Computed values

monoclinic ordered Ba$_{0.5}$Sr$_{0.5}$Au$_{2}$AgZn$_{2}$ (C2/m, #12), at 6 GPa by DFT (PBEsol) -> lowest Γ-point phonon frequency excluding acoustic modes (imaginary reported as negative) 28.93 1/cm
Ga4Al2PSb5 (P3m1) by r2SCAN meta-GGA -> lowest Γ-point phonon frequency excluding acoustic modes (imaginary reported as negative) 32.68 1/cm
Pd3Au (I4/mmm) by HSE12 -> lowest Γ-point phonon frequency excluding acoustic modes (imaginary reported as negative) 117.3 1/cm
HgTe (P3221), +1.2% shear strain between [11-20] and [0001] by optB88-vdW -> lowest Γ-point phonon frequency excluding acoustic modes (imaginary reported as negative) 23.14 1/cm
orthorhombic BrH$_{2}$I$_{3}$Tl$_{2}$ (Fmm2, #42) by PET-MAD-S 1.6 (machine-learned potential) -> lowest Γ-point phonon frequency excluding acoustic modes (imaginary reported as negative) 18.93 1/cm
tetragonal Ru$_{2}$VZn (P4/mmm, #123), at 8 GPa by PET-OMAD-S (machine-learned potential) -> lowest Γ-point phonon frequency excluding acoustic modes (imaginary reported as negative) 151.9 1/cm
HfMoSn2S8 (C2/m), at 0.5 GPa by r2SCAN meta-GGA -> lowest Γ-point phonon frequency excluding acoustic modes (imaginary reported as negative) -78.59 1/cm
Si4GeC3 (P-43m), +1.6% biaxial strain in the (001) plane by r2SCAN meta-GGA -> lowest Γ-point phonon frequency excluding acoustic modes (imaginary reported as negative) 215.6 1/cm
chalcopyrite BCuSe$_{2}$ (I$\bar{4}$2d, #122), -4.5% biaxial strain in the (100) plane by HISS+SOC -> lowest Γ-point phonon frequency excluding acoustic modes (imaginary reported as negative) 67.58 1/cm
metacinnabar (HgS), -1% uniaxial strain along [001] by optPBE-vdW -> lowest Γ-point phonon frequency excluding acoustic modes (imaginary reported as negative) 148.1 1/cm
tetragonal AsCo$_{5}$Mn (P4/mmm, #123) by MACE-MPA-0 (machine-learned potential) -> lowest Γ-point phonon frequency excluding acoustic modes (imaginary reported as negative) 136.0 1/cm
trigonal Be$_{6}$OS$_{5}$ (P31m, #157) by DFT (PBEsol) -> lowest Γ-point phonon frequency excluding acoustic modes (imaginary reported as negative) 170.8 1/cm, mean high-frequency relative permittivity 5.346, zero-frequency electronic refractive index (directional average) 2.312, birefringence (n$_{e}$ − n$_{o}$) 0.025
orthorhombic MgNZr$_{3}$ (Pmmm, #47), -1.2% uniaxial strain along [100] by HSE06 hybrid DFT -> lowest Γ-point phonon frequency excluding acoustic modes (imaginary reported as negative) 145.7 1/cm
MgHg2Zn2Te5 (Imm2) by PET-OMAD-S (machine-learned potential) -> lowest Γ-point phonon frequency excluding acoustic modes (imaginary reported as negative) 15.08 1/cm
trigonal AgIn$_{3}$Ni (P3m1, #156) by DFT (PBEsol) -> lowest Γ-point phonon frequency excluding acoustic modes (imaginary reported as negative) 75.04 1/cm, phonon-limited basal-plane resistivity at 300 K 9.460 μΩ·cm, c-axis resistivity due to electron-phonon scattering at 300 K 14.44 μΩ·cm, λ$_{e}$-ph 0.243, average distance an electron travels between collisions at 300 K 15.90 nm
monoclinic RuSc$_{5}$ (C2/m, #12) by PET-MAD-S 1.6 (machine-learned potential) -> lowest Γ-point phonon frequency excluding acoustic modes (imaginary reported as negative) 99.58 1/cm